Q: What does r2SCAN, for the best-conducting or the mean polarisation give for Li3CuS8 (space group P21212)?
A: The first plasmon energy E_p (best-conducting or mean polarisation) is 2.91 eV.

Task: estimate the r2SCAN+rVV10, for the best-conducting or the mean polarisation result for Na₃O₇W₂ (space group P2₁/c, #14).
Answer: first plasmon energy E_p (best-conducting or mean polarisation) 1.76 eV

Task: estimate the r2SCAN+rVV10, for the best-conducting or the mean polarisation result for ScTe3 (space group Cmcm).
Answer: first plasmon energy E_p (best-conducting or mean polarisation) 5.95 eV

Task: estimate the r2SCAN, for the best-conducting or the mean polarisation result for AcO₃Ti (space group I4/mcm, #140).
Answer: first plasmon energy E_p (best-conducting or mean polarisation) 1.70 eV

Q: What does r2SCAN, for the best-conducting or the mean polarisation give for Ba2Ti2O5 (space group P4/mmm) (remark: above a zero of ε1 at 0.52 eV that is too damped to count)?
A: The first plasmon energy E_p (best-conducting or mean polarisation) is 12.38 eV.

Q: What does r2SCAN, for the best-conducting or the mean polarisation give for NbO₃Sr (space group Imma, #74)?
A: The first plasmon energy E_p (best-conducting or mean polarisation) is 2.22 eV.

Q: What does r2SCAN, for the best-conducting or the mean polarisation give for Al₅N₅Sc (space group P3m1, #156) (remark: above a zero of ε1 at 2.03 eV that is too damped to count)?
A: The first plasmon energy E_p (best-conducting or mean polarisation) is 20.86 eV.

Task: estimate the r2SCAN, for the best-conducting or the mean polarisation result for ordered MgHf₀.₅Zr₁.₅N₃ (space group C2, #5).
Answer: first plasmon energy E_p (best-conducting or mean polarisation) 1.91 eV

Task: estimate the r2SCAN, for the best-conducting or the mean polarisation result for MnP-type platinum monogermanide (remark: above a zero of ε1 at 1.42 eV that is too damped to count).
Answer: first plasmon energy E_p (best-conducting or mean polarisation) 19.13 eV

Task: estimate the r2SCAN+rVV10, for the best-conducting or the mean polarisation result for La8Mg2P3S6 (space group P2/m).
Answer: first plasmon energy E_p (best-conducting or mean polarisation) 1.96 eV

Task: estimate the r2SCAN+rVV10, for the best-conducting or the mean polarisation result for MgSb₃Te₂ (space group P3̄m1, #164) (remark: above a zero of ε1 at 0.68 eV that is too damped to count).
Answer: first plasmon energy E_p (best-conducting or mean polarisation) 5.29 eV

Q: What does r2SCAN, for the best-conducting or the mean polarisation give for CsNdCuTe3 (space group Cmcm)?
A: The first plasmon energy E_p (best-conducting or mean polarisation) is 1.47 eV.

Task: estimate the r2SCAN, for the best-conducting or the mean polarisation result for Ca₇IrZnZr (space group Cmcm, #63) (wavelength: 633, thickness: 10) (remark: above a zero of ε1 at 3.21 eV that is too damped to count).
Answer: first plasmon energy E_p (best-conducting or mean polarisation) 10.07 eV

Task: estimate the r2SCAN, for the best-conducting or the mean polarisation result for Cu₅Li₂S₅ (space group C2, #5).
Answer: first plasmon energy E_p (best-conducting or mean polarisation) 2.01 eV

Q: What does r2SCAN, for the best-conducting or the mean polarisation give for AlO₂Pt (space group R3̄m, #166) (remark: above a zero of ε1 at 2.20 eV that is too damped to count)?
A: The first plasmon energy E_p (best-conducting or mean polarisation) is 5.35 eV.

Task: estimate the r2SCAN, for the best-conducting or the mean polarisation result for K₄ORb₂ (space group P2₁/m, #11).
Answer: first plasmon energy E_p (best-conducting or mean polarisation) 2.92 eV

Task: estimate the r2SCAN+rVV10, for the best-conducting or the mean polarisation result for BiPdPr₄Te₃ (space group R3m, #160) (remark: above a zero of ε1 at 1.49 eV that is too damped to count).
Answer: first plasmon energy E_p (best-conducting or mean polarisation) 13.97 eV

Task: estimate the r2SCAN, for the best-conducting or the mean polarisation result for Sr2LaMgIr (space group P4/mmm) (remark: above a zero of ε1 at 1.73 eV that is too damped to count).
Answer: first plasmon energy E_p (best-conducting or mean polarisation) 9.97 eV

Q: What does r2SCAN+rVV10, for the best-conducting or the mean polarisation give for Ag₂Ba₃KLi₂Po₂Te₆ (space group Cmm2, #35)?
A: The first plasmon energy E_p (best-conducting or mean polarisation) is 2.08 eV.

Task: estimate the r2SCAN, for the best-conducting or the mean polarisation result for Li₅O₁₆Ti₈ (space group R3̄m, #166).
Answer: first plasmon energy E_p (best-conducting or mean polarisation) 1.74 eV

Q: What does r2SCAN, for the best-conducting or the mean polarisation give for CaNbO3 (space group Pnma) (wavelength: 633, thickness: 10)?
A: The first plasmon energy E_p (best-conducting or mean polarisation) is 2.11 eV.

Task: estimate the r2SCAN+rVV10, for the best-conducting or the mean polarisation result for NaHg6Zn (space group I-42m).
Answer: first plasmon energy E_p (best-conducting or mean polarisation) 6.88 eV

Task: estimate the r2SCAN, for the best-conducting or the mean polarisation result for CaP₅Th₄ (space group I4/m, #87).
Answer: first plasmon energy E_p (best-conducting or mean polarisation) 1.48 eV

Task: estimate the r2SCAN+rVV10, for the best-conducting or the mean polarisation result for rock-salt ZrN (space group Fm-3m).
Answer: first plasmon energy E_p (best-conducting or mean polarisation) 3.26 eV